DFT results

compound  symmetry  case  theory  remark  energy of formation [eV]
CsGaSe₂  C2/c, No. 15  Va_Ga× defect, 32-site supercell, all Δμ = 0 relative to the elemental phases  PET-OMat-S (machine-learned potential)  -  3.06
TaRhNi₄  F4̄3m, No. 216  Rh_Ni× defect, 24-site supercell, all Δμ = 0 relative to the elemental phases  PBEsol  -  0.52
Ti₂V₂GeSi  P4mm, No. 99  Va_Ti× defect (next to 1 Ge and 4 Si), 24-site supercell, all Δμ = 0 relative to the elemental phases  MACE-MPA-0 (machine-learned potential)  -  3.54
YbMgGe  Pnma  neutral Mg-on-Ge antisite, 24-atom cell, from the pure elements  r2SCAN  doubtful  2.81
TaNi₉Si₂  P4/mmm, No. 123  Va_Ta× defect, 48-site supercell, all Δμ = 0 relative to the elemental phases  SevenNet-0 (machine-learned potential)  -  2.31
AgNiSO₄F  P1̄, No. 2  Va_Ni× defect (site 1 of 2), 32-site supercell, all Δμ = 0 relative to the elemental phases  HSE06  doubtful: it includes the strain energy of another functional's geometry  6.25
IrNi3Si2  Pmc21  neutral Si vacancy (next to 1 Ir and 8 Ni), 24-atom cell, from the pure elements  HSE06  doubtful: it includes the strain energy of another functional's geometry  3.86
Pt₉Cu₂Ga  P4/mmm, No. 123  Va_Pt× defect (site 1 of 4), 48-site supercell, all Δμ = 0 relative to the elemental phases  PBEsol  -  0.85
CaPt₇Bi₂P₂  I4/mmm, No. 139  Ca_Bi× defect, 24-site supercell, all Δμ = 0 relative to the elemental phases  r2SCAN  doubtful  -1.83
SnGe₃Si  Cm, No. 8  Ge_Si× defect (site 2 of 2), 30-site supercell, all Δμ = 0 relative to the elemental phases  r2SCAN  -  -0.12
Ag12In6Sn  R-3  neutral Sn-on-Ag antisite (10-fold site), 38-atom cell, from the pure elements  SOGGA  doubtful: it includes the strain energy of another functional's geometry  -0.21
CaTi₂Ir₂  I4/mmm, No. 139  Va_Ca× defect, 25-site supercell, all Δμ = 0 relative to the elemental phases  HSE06  doubtful: it includes the strain energy of another functional's geometry  3.49
Ba₅Ca  Amm2, No. 38  Ba_Ca× defect, calcium-rich, 36 atoms/cell  optB88-vdW  doubtful: it includes the strain energy of another functional's geometry  -0.13
Cs₂SnHgBr₆  Fm3̄m, No. 225  Va_Sn× defect, 40-site supercell, all Δμ = 0 relative to the elemental phases  PET-OMat-S+D3(BJ) (machine-learned potential)  -  1.42
MgZn₃S₂Te₂  P3m1, No. 156  Va_Mg× defect (next to 1 S and 3 Te), 48-site supercell, all Δμ = 0 relative to the elemental phases  PET-OMat-S (machine-learned potential)  -  2.46
Ga₃AlAs₃Sb  R3m, No. 160  Va_Al× defect (next to 1 As and 3 Sb), 48-site supercell, all Δμ = 0 relative to the elemental phases  GAM  doubtful: it includes the strain energy of another functional's geometry  0.06
Ba₂Au₃Ga₄Ge  P4̄m2, No. 115  Ge_Au× defect (4-fold site), 30-site supercell, all Δμ = 0 relative to the elemental phases  HSE06  doubtful: it includes the strain energy of another functional's geometry  0.21
Sr₂Pt₃Sn  R3̄m, No. 166  Hᵢ× defect, 24-site supercell, all Δμ = 0 relative to the elemental phases  MACE-MPA-0 (machine-learned potential)  -  0.02
Hf₃TaS₇Se  P3m1, No. 156  Va_S× defect (site 4 of 7), 36-site supercell, all Δμ = 0 relative to the elemental phases  r2SCAN  doubtful: it includes the strain energy of another functional's geometry  2.61
W₂Ru₃Co₃  P6̄m2, No. 187  Va_Co× defect, 24-site supercell, all Δμ = 0 relative to the elemental phases  LDA  doubtful: it includes the strain energy of another functional's geometry  2.81
Ca₂BiSbO₆  R3, No. 146  Biᵢ× defect, 40-site supercell, all Δμ = 0 relative to the elemental phases  PBEsol  -  4.39
Nb₂RhAl₃  P6₃/mmc, No. 194  Va_Al× defect, 36-site supercell, all Δμ = 0 relative to the elemental phases  MACE-MPA-0 (machine-learned potential)  -  2.52
Cd₂SSe  P1̄, No. 2  Va_Se× defect (site 2 of 2), 36-site supercell, all Δμ = 0 relative to the elemental phases  PET-OMat-S (machine-learned potential)  -  1.46
MgZn6Te7  R3m  neutral Zn vacancy (site 5 of 6), 42-atom cell, from the pure elements  r2SCAN  -  2.69
ScHf₅N₆  C2/m, No. 12  Va_Hf× defect (site 3 of 3), 36-site supercell, all Δμ = 0 relative to the elemental phases  SCAN+rVV10  doubtful: it includes the strain energy of another functional's geometry  1.94
KAgSiF₆  P312, No. 149  Oᵢ× defect, 27-site supercell, all Δμ = 0 relative to the elemental phases  MACE-MPA-0 (machine-learned potential)  -  1.62
InNiSn  F4̄3m, No. 216  Sn_In× defect, 24-site supercell, all Δμ = 0 relative to the elemental phases  PET-OMat-S (machine-learned potential)  -  -0.04
Cd₃Zn₄S₇  Cm, No. 8  Va_Zn× defect (site 4 of 4), 28-site supercell, all Δμ = 0 relative to the elemental phases  r²SCAN+D3(BJ)-ATM  -  4.67
AlGeTe₃  -  Va_Ge× defect in a sheet, 40-site supercell, all Δμ = 0 relative to the elemental phases  PBEsol  -  1.97
Al₆P₂As₃Sb  Pmm2, No. 25  Va_P× defect (site 2 of 2), 24-site supercell, all Δμ = 0 relative to the elemental phases  PBEsol  -  3.86
Ca₂ZnNSb  P4/mmm, No. 123  Va_N× defect, 30-site supercell, all Δμ = 0 relative to the elemental phases  r2SCAN  -  1.22
Ba₄BiTeO  P2₁/m, No. 11  Va_Ba× defect (14-fold site), 28-site supercell, all Δμ = 0 relative to the elemental phases  r2SCAN  -  -0.16